Computed values

According to r2SCAN, the (10-10) hexagonal VRbBr3 surface (space group P63/mmc) (6.3-Å-thick slab) has an E_vac − E_CBM of 1.9 eV.